HSE run on InP(100) slab (P42/mnm), 14.3 Å thick layer finished: calculated lowest direct band-gap energy E_dir = 1.764 eV; vs expt.: bulk InP (zinc blende, F-43m): band gap = 1.34 eV (300 K)
LDA run on ordered MgSn0.5Si0.5As2 (I-4) finished: calculated lowest direct band-gap energy E_dir = 0.858 eV